[r2SCAN] V_O + H near the interface of a-ZrO2 on a-Al2O3, 1.9 Å into the amorphous Al2O3 from interface 1 (remark: one site in one model; a lower structure may be missing; the passivant doesn't stay bonded at the defect; includes a wider rearrangement of the stack; not checked against measurements): passivation reaction energy at the midgap Fermi level of amorphous ZrO2, chemical potential set by H2 molecules (negative if exothermic) = -0.04 eV